At the r2SCAN+rVV10 level, KCaDyCl6 (P-31c) shows a heat of formation of -2.66 eV atom⁻¹.